Calculated properties

| Crystal | System | Method | Remark | Result |
|---|---|---|---|---|
| In₂O₃ (amorphous) | In atom (bonded to 6 O; 2.89 Å from the defect) at interstitial H (charge -1; as a hydroxyl; nearest metals In at 2.5 Å, In at 2.6 Å, In at 2.8 Å, In at 2.9 Å and In at 3.0 Å) | LAK on r²SCAN geometries | such values missed their lab check, which had only other elements; a learned potential made the glass; it may ionize in a larger cell; metals trap two of the electrons, and in HSE06 such forms are almost never as stable as charge +1; includes a lasting rearrangement of the glass | C_Q (e²qQ/h) of ¹¹⁵In -109 MHz |
| amorphous oxide with a metal composition of In:Ga:Zn = 3:2:1 | In atom (bonded to 6 O; 3.74 Å from the defect) at an O vacancy holding one H (charge -1; as H on metal; the missing O was bonded to 2 In, 1 Ga and 1 Zn; nearest metals Ga at 2.1 Å, In at 2.1 Å, Zn at 2.5 Å, In at 2.5 Å and In at 3.6 Å) | DFT-r2SCAN | such values missed their lab check, which had only other elements; a learned potential made the glass; metals trap two of the electrons, and in HSE06 such forms are almost never as stable as charge +1; includes a lasting rearrangement of the glass; the sign means little, as η is near 1 | C_Q (e²qQ/h) of ¹¹⁵In 143 MHz; η_Q 1 |
| amorphous oxide with a metal composition of In:Ga:Zn = 2:1:3 | In atom (bonded to 6 O; 3.45 Å from the defect) at interstitial H (charge -1; as H on metal; nearest metals Zn at 1.7 Å, Zn at 1.7 Å, Zn at 2.6 Å, Zn at 2.7 Å and Zn at 3.0 Å) | LAK on r²SCAN geometries | such values missed their lab check, which had only other elements; a learned potential made the glass; usually not the lowest form at this charge; includes a lasting rearrangement of the glass | C_Q (e²qQ/h) of ¹¹⁵In -233 MHz |
| amorphous In-Ga-Zn oxide (In:Ga:Zn = 4:1:1) | In atom (bonded to 6 O; 3.59 Å from the defect) at an O vacancy holding one H (charge -1; as H on metal; the missing O was bonded to 3 In and 1 Zn; nearest metals In at 1.9 Å, Zn at 2.2 Å, In at 2.3 Å, In at 2.5 Å and Ga at 3.2 Å) | LAK on r²SCAN geometries | such values missed their lab check, which had only other elements; a learned potential made the glass; it may ionize in a larger cell; metals trap two of the electrons, and in HSE06 such forms are almost never as stable as charge +1 | C_Q (e²qQ/h) of ¹¹⁵In 193 MHz |
| amorphous In-Zn oxide (In:Zn = 5:1) | In atom (bonded to 5 O at 2.00 to 2.21 Å), defect-free, quenched sample 6 | LAK on r²SCAN geometries | such values missed their lab check, which had only other elements; a learned potential made the glass | C_Q (e²qQ/h) of ¹¹⁵In 323 MHz |
| amorphous In-Zn mixed oxide with a molar In-to-Zn ratio of 2:1 | In atom (bonded to 6 O; 3.66 Å from the defect) at interstitial H (charge -1; as H on metal; nearest metals Zn at 1.9 Å, In at 2.0 Å, Zn at 2.1 Å, Zn at 2.8 Å and In at 3.3 Å) | HSE06 on r²SCAN geometries | such values missed their lab check, which had only other elements; a learned potential made the glass; usually not the lowest form at this charge | C_Q (e²qQ/h) of ¹¹⁵In -284 MHz |
| amorphous In-Ga oxide (In:Ga = 3:1) | In atom (bonded to 5 O; to 6 O without the defect; 2.57 Å from the defect) at an O vacancy holding one H (charge +1; as H on metal; the missing O was bonded to 4 In; nearest metals In at 2.0 Å, In at 2.2 Å, In at 2.4 Å, In at 2.6 Å and In at 3.3 Å) | LAK on r²SCAN geometries | such values missed their lab check, which had only other elements; a learned potential made the glass | C_Q (e²qQ/h) of ¹¹⁵In -161 MHz |
| amorphous In-Ga oxide (In:Ga = 1:2) | In atom (bonded to 6 O; 3.34 Å from the defect) at an O vacancy (charge +2; the missing O was bonded to 1 In and 2 Ga; nearest metals Ga at 2.1 Å, Ga at 2.2 Å, In at 2.9 Å, In at 3.3 Å and Ga at 3.4 Å) | HSE06 on r²SCAN geometries | such values missed their lab check, which had only other elements; a learned potential made the glass | C_Q (e²qQ/h) of ¹¹⁵In -301 MHz |
| amorphous In-Ga oxide (In:Ga = 2:1) | In atom (bonded to 5 O; 3.18 Å from the defect) at interstitial H (charge -1; as H on metal; nearest metals Ga at 1.7 Å, In at 1.9 Å, Ga at 3.0 Å, In at 3.2 Å and In at 3.4 Å) | DFT-r2SCAN | such values missed their lab check, which had only other elements; a learned potential made the glass; the structure isn't a minimum in HSE06; usually not the lowest form at this charge | C_Q (e²qQ/h) of ¹¹⁵In -258 MHz; η_Q 0.48 |
| amorphous In-Zn mixed oxide with a molar In-to-Zn ratio of 1:2 | In atom (bonded to 6 O; 2.59 Å from the defect) at an O vacancy holding two H (charge +2; as one H on metal and a hydroxyl; the missing O was bonded to 2 In and 2 Zn; nearest metals Zn at 1.9 Å, In at 2.4 Å, Zn at 2.7 Å, In at 2.7 Å and Zn at 3.1 Å) | DFT-r2SCAN | such values missed their lab check, which had only other elements; a learned potential made the glass | C_Q (e²qQ/h) of ¹¹⁵In -86 MHz; η_Q 0.80 |
| amorphous oxide with a metal composition of In:Ga:Zn = 2:1:2 | In atom (bonded to 6 O; 2.62 Å from the defect) at interstitial H (charge -1; as H on metal; nearest metals Zn at 1.6 Å, In at 2.1 Å, In at 2.6 Å, In at 3.0 Å and In at 3.4 Å) | DFT-r2SCAN | such values missed their lab check, which had only other elements; a learned potential made the glass; usually not the lowest form at this charge | C_Q (e²qQ/h) of ¹¹⁵In 235 MHz; η_Q 0.27 |
| amorphous oxide with a metal composition of In:Ga:Zn = 3:1:1 | In atom (bonded to 5 O; 2.62 Å from the defect) at interstitial H (charge +1; as a hydroxyl; nearest metals Zn at 2.4 Å, In at 2.6 Å, In at 2.7 Å, In at 2.8 Å and In at 3.4 Å) | LAK on r²SCAN geometries | such values missed their lab check, which had only other elements; a learned potential made the glass | C_Q (e²qQ/h) of ¹¹⁵In -270 MHz |
| amorphous In-Ga mixed oxide with a molar In-to-Ga ratio of 1:1 | In atom (with a share of the trapped electrons; neighbours O at 2.13, 2.19 and 2.28 Å; nearest metal Ga at 3.42 Å; 2.4 Å from the defect) at interstitial H (charge -1; as a hydroxyl; nearest metals In at 2.4 Å, Ga at 2.4 Å, Ga at 2.5 Å, Ga at 2.8 Å and Ga at 3.1 Å) | DFT-r2SCAN | such values missed their lab check, which had only other elements; a learned potential made the glass; it may ionize in a larger cell; metals trap two of the electrons, and in HSE06 such forms are almost never as stable as charge +1 | C_Q (e²qQ/h) of ¹¹⁵In -299 MHz; η_Q 0.22 |
| amorphous In-Zn oxide (In:Zn = 1:1) | In atom (bonded to 5 O at 2.05 to 2.32 Å), defect-free, quenched sample 6 | r²SCAN with semicore states | such values missed their lab check, which had only other elements; a learned potential made the glass | C_Q (e²qQ/h) of ¹¹⁵In 245 MHz |
| amorphous In-Ga-Zn oxide (In:Ga:Zn = 10:1:1) | In atom (bonded to 6 O at 2.07 to 2.39 Å), defect-free, quenched sample 5 | r²SCAN with semicore states | such values missed their lab check, which had only other elements; a learned potential made the glass | C_Q (e²qQ/h) of ¹¹⁵In -141 MHz |
| amorphous oxide with a metal composition of In:Ga:Zn = 5:1:3 | In atom (bonded to 4 O; to 5 O without the defect; 2.51 Å from the defect) at an O vacancy (charge +2; the missing O was bonded to 3 In and 1 Zn; nearest metals Zn at 2.2 Å, In at 2.4 Å, In at 2.5 Å, In at 2.6 Å and In at 3.0 Å) | HSE06 on r²SCAN geometries | such values missed their lab check, which had only other elements; a learned potential made the glass | C_Q (e²qQ/h) of ¹¹⁵In -311 MHz |